Calculated properties

| Formula | Symmetry | Case | Functional | Remark | Cleavage energy [J/m2] |
|---|---|---|---|---|---|
| ordered InSe0.5S0.5 | R3m, rhombohedral | 2D sheet, 2 monolayers | PET-MAD-S 1.6+D3(BJ) (machine-learned potential) | - | 0.30 |
| PtSn2SSe5 | Cm, monoclinic | 2D sheet, 1-layer | r²SCAN+D3(BJ) | - | 0.30 |
| rhombohedral bismuth triselenide | R-3m, rhombohedral | 2D sheet, 3 monolayers | PBE+D3(BJ) | - | 0.41 |
| α-tin(II) selenide | Pnma, orthorhombic | 2D sheet, 4 monolayers | DFT-LDA | doubtful | 0.41 |
| copper tin oxide (CuSnO2) | P4mm, tetragonal | 2D sheet, 2 monolayers | DFT-LDA | doubtful | 0.50 |
| cadmium(II) chloride | P-4m2, tetragonal | 2D sheet, 1-layer | PBE+D3(BJ) | - | 0.18 |
| Mo2S3Se | C2/m | sheet, 1 layer | DFT-LDA | - | 0.32 |
| bulk Janus 3R-MoSSe | - | 2D sheet, 1-layer | PET-OMAD-S+D3(BJ) (machine-learned potential) | - | 0.91 |
| indium(II) sulfide | P-6m2, hexagonal | 2D sheet, 2 monolayers | MACE-MPA-0+D3(BJ) (machine-learned potential) | - | 0.31 |
| HfSSe | P3m1, trigonal | 2D sheet, 4 monolayers | MACE-MPA-0+D3(BJ) (machine-learned potential) | - | 0.44 |
| B2CTe | P3m1 | sheet, 1 layer | DFT-LDA | - | 0.36 |
| TaSSe | P2_1/m, monoclinic | 2D sheet, 1-layer | PBE+D3(BJ) | - | 0.53 |